First-principles data

HCHO adsorbed on Al/Co-terminated CoAl(110)
functional: optB88-vdW//rev-vdW-DF2
remark: the same calculation in rev-vdW-DF2 missed its lab check on binding energies
Gibbs adsorption energy within the harmonic approximation at 200 °C and 10 Pa: -0.34 eV
Gibbs adsorption energy within the harmonic approximation at 300 °C and 10 Pa: -0.07 eV
Gibbs adsorption energy within the harmonic approximation at 400 °C and 10 Pa: 0.20 eV

cyclic surface species [CH$_2$CH$_2$CH$_2$CH$_2$CH$_2$CH$_2$] on the Al termination of RuAl(100)
functional: rev-vdW-DF2
remark: this method missed its lab check on binding energies
Gibbs adsorption energy within the harmonic approximation at 200 °C and 10 Pa: 0.65 eV
Gibbs adsorption energy within the harmonic approximation at 300 °C and 10 Pa: 0.86 eV
Gibbs adsorption energy within the harmonic approximation at 400 °C and 10 Pa: 1.07 eV

CH$_3$F_ads on platinum (111)
functional: r2SCAN+rVV10//rev-vdW-DF2
remark: the same calculation in rev-vdW-DF2 missed its lab check on binding energies
Gibbs adsorption energy within the harmonic approximation at 200 °C and 10 Pa: 0.66 eV
Gibbs adsorption energy within the harmonic approximation at 300 °C and 10 Pa: 0.85 eV
Gibbs adsorption energy within the harmonic approximation at 400 °C and 10 Pa: 1.03 eV

Al(CH3CH(CH2)CH3)2Cp adsorbed on Al-terminated Al3Ta(110)
functional: rev-vdW-DF2
remark: this method missed its lab check on binding energies; some starts fell apart, so it may be short-lived
Gibbs adsorption energy within the harmonic approximation at 200 °C and 10 Pa: 0.43 eV
Gibbs adsorption energy within the harmonic approximation at 300 °C and 10 Pa: 0.75 eV
Gibbs adsorption energy within the harmonic approximation at 400 °C and 10 Pa: 1.06 eV

SiCl2I2 adsorbed on Co/Si-terminated CoSi(100)
functional: rev-vdW-DF2
remark: this method missed its lab check on binding energies; an adsorbed state has a lower form, perhaps behind a barrier
Gibbs adsorption energy within the harmonic approximation at 200 °C and 10 Pa: -0.10 eV
Gibbs adsorption energy within the harmonic approximation at 300 °C and 10 Pa: 0.17 eV
Gibbs adsorption energy within the harmonic approximation at 400 °C and 10 Pa: 0.43 eV

chd adsorbed on Mo(111), chd: 1,3-cyclohexadiene
functional: rev-vdW-DF2
remark: this method missed its lab check on binding energies
Gibbs adsorption energy within the harmonic approximation at 200 °C and 10 Pa: -1.18 eV
Gibbs adsorption energy within the harmonic approximation at 300 °C and 10 Pa: -0.90 eV
Gibbs adsorption energy within the harmonic approximation at 400 °C and 10 Pa: -0.62 eV

Al(Me-amd)(CH3)2 adsorbed on Al-terminated θ-CuAl2(001), Me-amd: N,N'-dimethylacetamidinate
functional: rev-vdW-DF2
remark: this method missed its lab check on binding energies; some starts fell apart, so it may be short-lived
Gibbs adsorption energy within the harmonic approximation at 200 °C and 10 Pa: -0.05 eV
Gibbs adsorption energy within the harmonic approximation at 300 °C and 10 Pa: 0.31 eV
Gibbs adsorption energy within the harmonic approximation at 400 °C and 10 Pa: 0.66 eV

SiH3Br adsorbed on Si-terminated tetragonal MoSi2(112)
functional: rev-vdW-DF2
remark: this method missed its lab check on binding energies
Gibbs adsorption energy within the harmonic approximation at 200 °C and 10 Pa: 0.73 eV
Gibbs adsorption energy within the harmonic approximation at 300 °C and 10 Pa: 0.95 eV
Gibbs adsorption energy within the harmonic approximation at 400 °C and 10 Pa: 1.16 eV

CH$_3$C(CH$_3$)O/TiN(100) with mixed N/Ti termination
functional: optB88-vdW//rev-vdW-DF2
remark: the same calculation in rev-vdW-DF2 missed its lab check on binding energies
Gibbs adsorption energy within the harmonic approximation at 200 °C and 10 Pa: 0.25 eV
Gibbs adsorption energy within the harmonic approximation at 300 °C and 10 Pa: 0.54 eV
Gibbs adsorption energy within the harmonic approximation at 400 °C and 10 Pa: 0.83 eV

SiH$_3$N(CH$_3$)$_2$ adsorbed on RhSi(011) (MnP type, b < a < c setting) with Si termination
functional: optB88-vdW//rev-vdW-DF2
remark: the same calculation in rev-vdW-DF2 missed its lab check on binding energies; some starts fell apart, so it may be short-lived
Gibbs adsorption energy within the harmonic approximation at 200 °C and 10 Pa: -0.27 eV
Gibbs adsorption energy within the harmonic approximation at 300 °C and 10 Pa: 0.02 eV
Gibbs adsorption energy within the harmonic approximation at 400 °C and 10 Pa: 0.31 eV

AlHCl$_2$_ads on ruthenium (0001)
functional: r2SCAN+rVV10//rev-vdW-DF2
remark: the same calculation in rev-vdW-DF2 missed its lab check on binding energies
Gibbs adsorption energy within the harmonic approximation at 200 °C and 10 Pa: -2.09 eV
Gibbs adsorption energy within the harmonic approximation at 300 °C and 10 Pa: -1.83 eV
Gibbs adsorption energy within the harmonic approximation at 400 °C and 10 Pa: -1.59 eV

CH$_3$C(CH$_2$)NH$_2$/NiSi(111) with mixed Ni/Si termination
functional: RPBE//rev-vdW-DF2
remark: the same calculation in rev-vdW-DF2 missed its lab check on binding energies
Gibbs adsorption energy within the harmonic approximation at 200 °C and 10 Pa: 0.33 eV
Gibbs adsorption energy within the harmonic approximation at 300 °C and 10 Pa: 0.63 eV
Gibbs adsorption energy within the harmonic approximation at 400 °C and 10 Pa: 0.94 eV

CH$_3$CHNCH$_3$/NiAl(110) with mixed Al/Ni termination
functional: optB88-vdW//rev-vdW-DF2
remark: the same calculation in rev-vdW-DF2 missed its lab check on binding energies
Gibbs adsorption energy within the harmonic approximation at 200 °C and 10 Pa: 0.18 eV
Gibbs adsorption energy within the harmonic approximation at 300 °C and 10 Pa: 0.42 eV
Gibbs adsorption energy within the harmonic approximation at 400 °C and 10 Pa: 0.66 eV

AlBr/Al$_3$Sc(111) with mixed Al/Sc termination
functional: r2SCAN+rVV10//rev-vdW-DF2
remark: the same calculation in rev-vdW-DF2 missed its lab check on binding energies
Gibbs adsorption energy within the harmonic approximation at 200 °C and 10 Pa: -1.35 eV
Gibbs adsorption energy within the harmonic approximation at 300 °C and 10 Pa: -1.11 eV
Gibbs adsorption energy within the harmonic approximation at 400 °C and 10 Pa: -0.87 eV

NiCp(NO) adsorbed on Ni(111)
functional: rev-vdW-DF2
remark: this method missed its lab check on binding energies
Gibbs adsorption energy within the harmonic approximation at 200 °C and 10 Pa: -0.87 eV
Gibbs adsorption energy within the harmonic approximation at 300 °C and 10 Pa: -0.60 eV
Gibbs adsorption energy within the harmonic approximation at 400 °C and 10 Pa: -0.33 eV

C2H6 adsorbed on Si-terminated IrSi(011) (axes b < a < c)
functional: optB88-vdW//rev-vdW-DF2
remark: the same calculation in rev-vdW-DF2 missed its lab check on binding energies
Gibbs adsorption energy within the harmonic approximation at 200 °C and 10 Pa: 0.64 eV
Gibbs adsorption energy within the harmonic approximation at 300 °C and 10 Pa: 0.82 eV
Gibbs adsorption energy within the harmonic approximation at 400 °C and 10 Pa: 1.01 eV

HCl adsorbed on Si/Ti-terminated Ti5Si3(0001)
functional: RPBE//rev-vdW-DF2
remark: the same calculation in rev-vdW-DF2 missed its lab check on binding energies; the program warned about an electronic state
Gibbs adsorption energy within the harmonic approximation at 200 °C and 10 Pa: 0.92 eV
Gibbs adsorption energy within the harmonic approximation at 300 °C and 10 Pa: 1.12 eV
Gibbs adsorption energy within the harmonic approximation at 400 °C and 10 Pa: 1.32 eV

HMe-amd adsorbed on Rh(111), HMe-amd: N,N'-dimethylacetamidine
functional: r2SCAN+rVV10//rev-vdW-DF2
remark: the same calculation in rev-vdW-DF2 missed its lab check on binding energies; the slab's lower magnetic state isn't used
Gibbs adsorption energy within the harmonic approximation at 200 °C and 10 Pa: -0.83 eV
Gibbs adsorption energy within the harmonic approximation at 300 °C and 10 Pa: -0.51 eV
Gibbs adsorption energy within the harmonic approximation at 400 °C and 10 Pa: -0.19 eV

HF adsorbed on Si-terminated TiSi$_2$(111) (Strukturbericht C54)
functional: rev-vdW-DF2
remark: this method missed its lab check on binding energies
Gibbs adsorption energy within the harmonic approximation at 200 °C and 10 Pa: 0.71 eV
Gibbs adsorption energy within the harmonic approximation at 300 °C and 10 Pa: 0.90 eV
Gibbs adsorption energy within the harmonic approximation at 400 °C and 10 Pa: 1.08 eV

Al-terminated γ-TiAl(110) surface with adsorbed Al(CH$_3$CH(CH$_2$)CH$_3$)Br$_2$
functional: rev-vdW-DF2
remark: this method missed its lab check on binding energies
Gibbs adsorption energy within the harmonic approximation at 200 °C and 10 Pa: -0.56 eV
Gibbs adsorption energy within the harmonic approximation at 300 °C and 10 Pa: -0.27 eV
Gibbs adsorption energy within the harmonic approximation at 400 °C and 10 Pa: 0.01 eV

C$_2$H$_2$_ads on iridium (211)
functional: optB88-vdW//rev-vdW-DF2
remark: the same calculation in rev-vdW-DF2 missed its lab check on binding energies
Gibbs adsorption energy within the harmonic approximation at 200 °C and 10 Pa: -1.92 eV
Gibbs adsorption energy within the harmonic approximation at 300 °C and 10 Pa: -1.65 eV
Gibbs adsorption energy within the harmonic approximation at 400 °C and 10 Pa: -1.39 eV

CH$_2$CHCCH_ads on copper (111)
functional: optB88-vdW//rev-vdW-DF2
remark: the same calculation in rev-vdW-DF2 missed its lab check on binding energies
Gibbs adsorption energy within the harmonic approximation at 200 °C and 10 Pa: -0.01 eV
Gibbs adsorption energy within the harmonic approximation at 300 °C and 10 Pa: 0.27 eV
Gibbs adsorption energy within the harmonic approximation at 400 °C and 10 Pa: 0.54 eV

AlH$_2$Cl_ads on tungsten (110)
functional: r2SCAN+rVV10//rev-vdW-DF2
remark: the same calculation in rev-vdW-DF2 missed its lab check on binding energies; some starts fell apart, so it may be short-lived
Gibbs adsorption energy within the harmonic approximation at 200 °C and 10 Pa: -2.60 eV
Gibbs adsorption energy within the harmonic approximation at 300 °C and 10 Pa: -2.35 eV
Gibbs adsorption energy within the harmonic approximation at 400 °C and 10 Pa: -2.11 eV

Al(N(CH3)2)2(CH3) adsorbed on Al-terminated Al3Ti(110)
functional: r2SCAN+rVV10//rev-vdW-DF2
remark: the same calculation in rev-vdW-DF2 missed its lab check on binding energies
Gibbs adsorption energy within the harmonic approximation at 200 °C and 10 Pa: -1.16 eV
Gibbs adsorption energy within the harmonic approximation at 300 °C and 10 Pa: -0.82 eV
Gibbs adsorption energy within the harmonic approximation at 400 °C and 10 Pa: -0.49 eV